Crystal  System  Functional  Remark  Quadrupole coupling C_Q of ¹⁷O [MHz]  Field-gradient asymmetry η
a-InGaZnO4 (low density, 4.75 g/cc)  O atom (bonded to 1 Ga and 2 Zn; 3.67 Å from the defect) at interstitial H (charge -1; as a hydroxyl; nearest metals Zn at 2.5 Å, In at 2.9 Å, Ga at 3.3 Å, Ga at 3.4 Å and Zn at 3.6 Å)  r²SCAN  such values missed their lab check; a learned potential made the glass; it may ionize in a larger cell; metals trap two of the electrons, and in HSE06 such forms are almost never as stable as charge +1  4.49  0.55